First-principles data

Compound & Case & Method & Remark & C_Q (e²qQ/h) of ¹⁷O [MHz] \\
\hline
amorphous In2O3 (a-In2O3) & O atom (bonded to 4 In; 2.02 Å from the defect) at interstitial H (charge +1; as a hydroxyl; nearest metals In at 2.4 Å, In at 2.4 Å, In at 2.5 Å, In at 2.7 Å and In at 3.5 Å) & HSE06 on r²SCAN geometries & such values missed their lab check; a learned potential made the glass; the structure isn't a minimum in HSE06 & 2.15 \\
a-InGaZnO (In:Ga:Zn = 2:1:3) & O atom (bonded to 1 In, 1 Ga and 2 Zn; 2.71 Å from the defect) at an O vacancy holding two H (charge +2; as one H on metal and a hydroxyl; the missing O was bonded to 3 In and 1 Zn; nearest metals In at 2.0 Å, Zn at 2.3 Å, In at 2.4 Å, In at 2.8 Å and Zn at 2.8 Å) & LAK on r²SCAN geometries & such values missed their lab check; a learned potential made the glass & 2.21 \\